Simulation summary

r2SCAN meta-GGA predicts that SrPtGe3 (I4mm, no. 107) has a plasma frequency of 4.74 eV, a rms Fermi velocity of 7.75 ×10⁵ m/s, a resistivity times mean free path of 17.9 ×10⁻¹⁶ Ω m², a lowest plasma frequency of 4.18 eV, a highest plasma frequency of 5.00 eV and a resistivity times mean free path along best axis of 16.8 ×10⁻¹⁶ Ω m².
r2SCAN meta-GGA predicts that Ti2NiPdCu2Al2 (P-4m2) has a plasma frequency of 3.16 eV, a rms Fermi velocity of 3.46 ×10⁵ m/s, a resistivity times mean free path of 17.8 ×10⁻¹⁶ Ω m², a lowest plasma frequency of 3.13 eV, a highest plasma frequency of 3.18 eV and a resistivity times mean free path along best axis of 17.5 ×10⁻¹⁶ Ω m².
r2SCAN meta-GGA predicts that Ni6AsTe2 (I4mm, no. 107) has a plasma frequency of 4.02 eV, a rms Fermi velocity of 3.95 ×10⁵ m/s, a resistivity times mean free path of 12.3 ×10⁻¹⁶ Ω m², a lowest plasma frequency of 1.93 eV, a highest plasma frequency of 4.73 eV and a resistivity times mean free path along best axis of 8.93 ×10⁻¹⁶ Ω m².
r2SCAN meta-GGA gives Ag5Zn4Ga2 (C2/m, no. 12) a plasma frequency of 6.88 eV, a rms Fermi velocity of 10.7 ×10⁵ m/s, a resistivity times mean free path of 11.8 ×10⁻¹⁶ Ω m², a lowest plasma frequency of 6.32 eV, a highest plasma frequency of 7.19 eV and a resistivity times mean free path along best axis of 11.0 ×10⁻¹⁶ Ω m².
r2SCAN meta-GGA predicts that CaRh3SnGe (P-6m2, no. 187) has a plasma frequency of 4.88 eV, a rms Fermi velocity of 6.37 ×10⁵ m/s, a resistivity times mean free path of 14.4 ×10⁻¹⁶ Ω m², a lowest plasma frequency of 2.82 eV, a highest plasma frequency of 7.46 eV and a resistivity times mean free path along best axis of 6.78 ×10⁻¹⁶ Ω m².
r2SCAN meta-GGA gives LaPtGe2 (Cmcm) a plasma frequency of 4.24 eV, a rms Fermi velocity of 6.59 ×10⁵ m/s, a resistivity times mean free path of 19.1 ×10⁻¹⁶ Ω m², a lowest plasma frequency of 2.93 eV, a highest plasma frequency of 5.01 eV and a resistivity times mean free path along best axis of 14.4 ×10⁻¹⁶ Ω m².
r2SCAN meta-GGA gives MgHfIr2 (P4/mmm, no. 123) a plasma frequency of 2.88 eV, a rms Fermi velocity of 7.02 ×10⁵ m/s, a resistivity times mean free path of 44.6 ×10⁻¹⁶ Ω m², a lowest plasma frequency of 2.37 eV, a highest plasma frequency of 3.68 eV and a resistivity times mean free path along best axis of 27.5 ×10⁻¹⁶ Ω m².
r2SCAN meta-GGA gives MgNb4Ru5 (P4/mmm, no. 123) a plasma frequency of 3.62 eV, a rms Fermi velocity of 3.25 ×10⁵ m/s, a resistivity times mean free path of 14.0 ×10⁻¹⁶ Ω m², a lowest plasma frequency of 1.62 eV, a highest plasma frequency of 4.28 eV and a resistivity times mean free path along best axis of 10.1 ×10⁻¹⁶ Ω m².
r2SCAN meta-GGA gives LaCe2Ge (P21/m) a plasma frequency of 1.14 eV, a rms Fermi velocity of 1.07 ×10⁵ m/s, a resistivity times mean free path of 44.7 ×10⁻¹⁶ Ω m², a lowest plasma frequency of 0.81 eV, a highest plasma frequency of 1.41 eV and a resistivity times mean free path along best axis of 30.4 ×10⁻¹⁶ Ω m².
r2SCAN meta-GGA gives Zr3C (Immm) a plasma frequency of 3.56 eV, a rms Fermi velocity of 3.47 ×10⁵ m/s, a resistivity times mean free path of 14.6 ×10⁻¹⁶ Ω m², a lowest plasma frequency of 3.11 eV, a highest plasma frequency of 4.23 eV and a resistivity times mean free path along best axis of 11.2 ×10⁻¹⁶ Ω m².
r2SCAN meta-GGA predicts that Ga5Al7 (C2/m) has a plasma frequency of 10.02 eV, a rms Fermi velocity of 13.0 ×10⁵ m/s, a resistivity times mean free path of 6.76 ×10⁻¹⁶ Ω m², a lowest plasma frequency of 9.74 eV, a highest plasma frequency of 10.41 eV and a resistivity times mean free path along best axis of 6.43 ×10⁻¹⁶ Ω m².
r2SCAN meta-GGA predicts that Zr6RuN (P-1) has a plasma frequency of 2.68 eV, a rms Fermi velocity of 3.12 ×10⁵ m/s, a resistivity times mean free path of 22.9 ×10⁻¹⁶ Ω m², a lowest plasma frequency of 2.43 eV, a highest plasma frequency of 3.06 eV and a resistivity times mean free path along best axis of 18.0 ×10⁻¹⁶ Ω m².
r2SCAN meta-GGA gives V4NiRh4 (I4/mmm) a plasma frequency of 2.43 eV, a rms Fermi velocity of 1.69 ×10⁵ m/s, a resistivity times mean free path of 15.7 ×10⁻¹⁶ Ω m², a lowest plasma frequency of 2.21 eV, a highest plasma frequency of 2.82 eV and a resistivity times mean free path along best axis of 12.0 ×10⁻¹⁶ Ω m².
r2SCAN meta-GGA predicts that RhPt6Zn (P4/mmm, no. 123) has a plasma frequency of 5.75 eV, a rms Fermi velocity of 4.11 ×10⁵ m/s, a resistivity times mean free path of 7.20 ×10⁻¹⁶ Ω m², a lowest plasma frequency of 5.68 eV, a highest plasma frequency of 5.79 eV and a resistivity times mean free path along best axis of 7.14 ×10⁻¹⁶ Ω m².
r2SCAN meta-GGA predicts that Pt5AlSb (P4/mmm, no. 123) has a plasma frequency of 2.53 eV, a rms Fermi velocity of 4.98 ×10⁵ m/s, a resistivity times mean free path of 41.0 ×10⁻¹⁶ Ω m², a lowest plasma frequency of 2.47 eV, a highest plasma frequency of 2.56 eV and a resistivity times mean free path along best axis of 37.7 ×10⁻¹⁶ Ω m².
r2SCAN meta-GGA gives La2RhIrGe2 (Pmc2_1, no. 26) a plasma frequency of 2.93 eV, a rms Fermi velocity of 3.72 ×10⁵ m/s, a resistivity times mean free path of 23.3 ×10⁻¹⁶ Ω m², a lowest plasma frequency of 2.65 eV, a highest plasma frequency of 3.31 eV and a resistivity times mean free path along best axis of 19.6 ×10⁻¹⁶ Ω m².
r2SCAN meta-GGA gives Ti3Ir2Pt (Cmmm) a plasma frequency of 5.08 eV, a rms Fermi velocity of 4.41 ×10⁵ m/s, a resistivity times mean free path of 9.24 ×10⁻¹⁶ Ω m², a lowest plasma frequency of 4.80 eV, a highest plasma frequency of 5.56 eV and a resistivity times mean free path along best axis of 8.70 ×10⁻¹⁶ Ω m².
r2SCAN meta-GGA gives RhIr2Pt2 (C2/m) a plasma frequency of 6.51 eV, a rms Fermi velocity of 4.57 ×10⁵ m/s, a resistivity times mean free path of 5.82 ×10⁻¹⁶ Ω m², a lowest plasma frequency of 6.35 eV, a highest plasma frequency of 6.73 eV and a resistivity times mean free path along best axis of 5.58 ×10⁻¹⁶ Ω m².
r2SCAN meta-GGA gives La4Rh7Bi6 (Im-3m, no. 229) a plasma frequency of 2.44 eV, a rms Fermi velocity of 3.02 ×10⁵ m/s and a resistivity times mean free path of 25.7 ×10⁻¹⁶ Ω m².
r2SCAN meta-GGA gives ordered Hf0.5Ti0.5P (P-6m2, no. 187) a plasma frequency of 2.75 eV, a rms Fermi velocity of 3.70 ×10⁵ m/s, a resistivity times mean free path of 26.0 ×10⁻¹⁶ Ω m², a lowest plasma frequency of 2.02 eV, a highest plasma frequency of 3.05 eV and a resistivity times mean free path along best axis of 22.3 ×10⁻¹⁶ Ω m².
r2SCAN meta-GGA gives Ca2MnPd3Ge4 (P-4m2, no. 115) a plasma frequency of 4.60 eV, a rms Fermi velocity of 6.08 ×10⁵ m/s, a resistivity times mean free path of 14.6 ×10⁻¹⁶ Ω m², a lowest plasma frequency of 2.76 eV, a highest plasma frequency of 5.29 eV and a resistivity times mean free path along best axis of 11.1 ×10⁻¹⁶ Ω m².
r2SCAN meta-GGA predicts that CaPdPtAl5 (Imm2, no. 44) has a plasma frequency of 5.06 eV, a rms Fermi velocity of 8.05 ×10⁵ m/s, a resistivity times mean free path of 16.3 ×10⁻¹⁶ Ω m², a lowest plasma frequency of 4.76 eV, a highest plasma frequency of 5.58 eV and a resistivity times mean free path along best axis of 13.6 ×10⁻¹⁶ Ω m².
r2SCAN meta-GGA predicts that Ba2Ag6InAl (C2/m, no. 12) has a plasma frequency of 3.12 eV, a rms Fermi velocity of 5.13 ×10⁵ m/s, a resistivity times mean free path of 27.2 ×10⁻¹⁶ Ω m², a lowest plasma frequency of 3.09 eV, a highest plasma frequency of 3.19 eV and a resistivity times mean free path along best axis of 24.6 ×10⁻¹⁶ Ω m².
r2SCAN meta-GGA gives Ho5Au2Bi (I4/mcm, no. 140) a plasma frequency of 2.23 eV, a rms Fermi velocity of 2.48 ×10⁵ m/s, a resistivity times mean free path of 26.7 ×10⁻¹⁶ Ω m², a lowest plasma frequency of 2.02 eV, a highest plasma frequency of 2.59 eV and a resistivity times mean free path along best axis of 21.5 ×10⁻¹⁶ Ω m².
r2SCAN meta-GGA predicts that Ni2RuPd (P4/mmm, no. 123) has a plasma frequency of 5.56 eV, a rms Fermi velocity of 4.32 ×10⁵ m/s, a resistivity times mean free path of 7.50 ×10⁻¹⁶ Ω m², a lowest plasma frequency of 4.60 eV, a highest plasma frequency of 5.98 eV and a resistivity times mean free path along best axis of 6.44 ×10⁻¹⁶ Ω m².
r2SCAN meta-GGA predicts that AgRhO3 (R-3) has a plasma frequency of 1.28 eV, a rms Fermi velocity of 1.16 ×10⁵ m/s, a resistivity times mean free path of 38.3 ×10⁻¹⁶ Ω m², a lowest plasma frequency of 0.97 eV, a highest plasma frequency of 1.41 eV and a resistivity times mean free path along best axis of 32.7 ×10⁻¹⁶ Ω m².
r2SCAN meta-GGA gives Sc4RuBi (C2/c, no. 15) a plasma frequency of 1.56 eV, a rms Fermi velocity of 1.73 ×10⁵ m/s, a resistivity times mean free path of 38.0 ×10⁻¹⁶ Ω m², a lowest plasma frequency of 1.11 eV, a highest plasma frequency of 2.00 eV and a resistivity times mean free path along best axis of 24.1 ×10⁻¹⁶ Ω m².
r2SCAN meta-GGA predicts that Eu2Cu6P5 (I4/mmm, no. 139) has a plasma frequency of 2.83 eV, a rms Fermi velocity of 4.61 ×10⁵ m/s, a resistivity times mean free path of 30.2 ×10⁻¹⁶ Ω m², a lowest plasma frequency of 2.14 eV, a highest plasma frequency of 3.12 eV and a resistivity times mean free path along best axis of 25.4 ×10⁻¹⁶ Ω m².
r2SCAN meta-GGA gives MgPd3Ag (C2/c) a plasma frequency of 5.06 eV, a rms Fermi velocity of 7.02 ×10⁵ m/s, a resistivity times mean free path of 14.3 ×10⁻¹⁶ Ω m², a lowest plasma frequency of 4.19 eV, a highest plasma frequency of 5.50 eV and a resistivity times mean free path along best axis of 11.9 ×10⁻¹⁶ Ω m².
r2SCAN meta-GGA predicts that NbAs (Pnma, no. 62) has a plasma frequency of 2.85 eV, a rms Fermi velocity of 3.97 ×10⁵ m/s, a resistivity times mean free path of 25.7 ×10⁻¹⁶ Ω m², a lowest plasma frequency of 2.43 eV, a highest plasma frequency of 3.15 eV and a resistivity times mean free path along best axis of 19.4 ×10⁻¹⁶ Ω m².
r2SCAN meta-GGA predicts that NbFeRuSn (F-43m, no. 216) has a plasma frequency of 2.52 eV, a rms Fermi velocity of 3.47 ×10⁵ m/s and a resistivity times mean free path of 27.8 ×10⁻¹⁶ Ω m².
r2SCAN meta-GGA gives Ca2AlRhO6 (P2_1/c, no. 14) a plasma frequency of 1.76 eV, a rms Fermi velocity of 1.92 ×10⁵ m/s, a resistivity times mean free path of 33.3 ×10⁻¹⁶ Ω m², a lowest plasma frequency of 1.66 eV, a highest plasma frequency of 1.87 eV and a resistivity times mean free path along best axis of 30.0 ×10⁻¹⁶ Ω m².